| crystal | space group | case | method | remark | ΔE_sub [eV] |
|---|---|---|---|---|---|
| tetragonal SrPd₂GeP | I4mm | Cd_Pd defect, 1 out of 10 | DFT-PBEsol | - | 1.1 |
| NbGe2 | P3212 | W substituting for Nb, 1 in 9 | SevenNet-0 (machine-learned potential) | - | 1.1 |
| tetragonal ordered Cd₀.₇₅Hg₀.₂₅S | P4̄m2 | P_S defect (next to 4 Cd), 1 out of 16 | DFT (LDA) | doubtful: it includes the strain energy of another functional's geometry | 2.4 |
| trigonal Sc₃Ir₂Ga₃ | P31m | Lu_Sc defect, 1 out of 9 | DFT-HSE06 | - | 0.3 |